Simulation summary

1L-WSSe (S side down) on a TiS₂ electrode was studied in r²SCAN+rVV10, where its unrelaxed work of separation equals 0.282 J/m², its spacing equals 3.292 Å, its work function of the contact equals 5.978 eV and its change of vacuum level on adding the sheet equals -0.939 eV.
Mg(0001) on β-YF3-structured YF₃(010) was studied in r²SCAN+rVV10 (remark: this method failed a lab check: a work of adhesion's change between two substrates), where its work of separation equals 0.28 J/m², its work of adhesion (at most twice the metal's surface energy) equals 0.28 J/m² and its contact angle equals 126 degrees.
the face-centered cubic Al(100)/tetragonal AgIn₅Se₈(001) interface was studied in r²SCAN+rVV10, where its shortest distance across equals 2.59 Å and its interface dipole equals -0.44 eV.
Within r²SCAN+rVV10 with HSE06 band edges, 1L-SnS₂ on a Co(101̄0) electrode (remark: the sheet didn't stay whole; this method failed a lab check: a barrier's change between two contacts, against spectra) is found to have an electron barrier of 0.816 eV and a hole barrier of 1.647 eV.
Er dopant on the interfacial Ni site of the NiSi(010)/Si(001) contact (1.69 × 10¹⁴ atoms per square centimeter) was studied in HSE (remark: another sort of site lies lower; a coarse k-mesh; a lone dopant may differ; an idealized interface; the same calculation in r2SCAN failed its lab check), where its shift of the electron barrier (doped less clean) equals -0.23 eV.
Within r²SCAN+rVV10, the tetragonal NbRu(110)/hexagonal NdGa₂(101̄2) interface is found to have a work of separation of 3.16 J/m², a shortest distance across of 2.54 Å and a contact potential of 0.28 eV.
Within r²SCAN+rVV10, the cubic LaPd₃(100)/cubic AlP(110) interface is found to have a shortest distance across of 2.29 Å and an interface dipole of -0.15 eV.
the A15 W(100)/D03 LaMg₃(100) interface was studied in r²SCAN+rVV10, where its work of separation equals 3.40 J/m², its shortest distance across equals 2.87 Å and its contact potential equals 1.65 eV.
crystalline W3ZrN4 on amorphous ZrO2 with 7 O/nm² between them was studied in r²SCAN (remark: a learned potential made the glass), where its work function of the parted electrode equals 5.470 eV.
Within r²SCAN+rVV10, Sn(100) on Sr-terminated orthorhombic perovskite-structured SrHfO₃(010) is found to have a spacing of 2.76 Å.
a-SiO₂/largely crystalline HfO₂ with a mixed TaO_x–GaO_x layer (75% Ta, 25% Ga) was studied in r²SCAN (remark: a learned potential made the glass), where its threshold shift equals -0.124 V, its added thickness equals 3.027 Å and its energy per cation from its crystalline oxide equals 0.250 eV.
Within r²SCAN+rVV10 with HSE06 band edges, a film of tetragonal MoSi₂(001) on tetragonal Ca₄Sb₂O(001) (remark: this method failed a lab check: a barrier's change between two metals on one substrate) is found to have an electron barrier of 0.56 eV and a hole barrier of 0.81 eV.
the hexagonal NbN(101̄1)/orthorhombic BaCu₂S₂(100) interface was studied in r²SCAN+rVV10, where its shortest distance across equals 2.01 Å and its interface dipole equals -0.62 eV.
monolayer WTeS stacked on monolayer Mo₀.₅W₀.₅Te₂ was studied in HSE06 with r²SCAN's spin-orbit shift, where its computed lower sheet's gap equals 1.286 eV and its computed upper sheet's gap equals 1.649 eV.
Within HSE06+SOC, ZnSe0.75Te0.25/InP on InP(110) (remark: this method failed a lab check: barrier for electrons) is found to have an electron barrier from the first layer into the second of -0.270 eV.
RhGe on 4H-SiC(000-1) was studied in r²SCAN with HSE06 band edges (remark: this method failed its lab check), where its electron barrier equals 1.34 eV and its hole barrier equals 1.80 eV.
Within r²SCAN+rVV10, the cubic LaPb₃(110)/orthorhombic LaYO₃(100) interface (remark: this method failed a lab check: work of separation) is found to have a work of separation of 1.09 J/m².
the a-ZrO₂–largely disordered CaMo interface, with 2 O/nm² at the interface was studied in r²SCAN (remark: a learned potential made the glass; this method failed its lab check), where its effective work function equals 3.581 eV.
Within r²SCAN+rVV10, the hexagonal PtSn(101̄0)/tetragonal SrMoO₄(001) interface (remark: this method failed a lab check: work of separation) is found to have a work of separation of 0.40 J/m².
the cubic GeTe(110)/trigonal SiO₂(011̄1) interface was studied in r²SCAN+rVV10, where its work of separation equals 0.15 J/m², its shortest distance across equals 1.85 Å and its interface dipole equals -0.33 eV.
Within r²SCAN+rVV10, Co(0001) on lithium metasilicate-structured Li₂SiO₃(100) (remark: this method failed a lab check: a work of adhesion's change between two substrates) is found to have a work of separation of 0.55 J/m², a work of adhesion (at most twice the metal's surface energy) of 0.55 J/m² and a contact angle of 142 degrees.
Within r²SCAN+rVV10, BL VBr₂ is found to have a work of separation of 0.206 J/m², a shear stiffness of 11.3 GPa/nm and a gap between the layers' outermost nuclei of 3.220 Å.
Within r²SCAN+rVV10 with HSE06 band edges, cubic ZnS(100)/monoclinic BiO₂(100) is found to have a valence offset (film less substrate) of 1.49 eV and a conduction offset (film less substrate) of 2.59 eV.
Within r²SCAN with HSE06 band edges, the AlGaN₂(0001̄)–ScAs interface (remark: this method failed its lab check) is found to have an electron barrier of 1.97 eV and a hole barrier of 2.21 eV.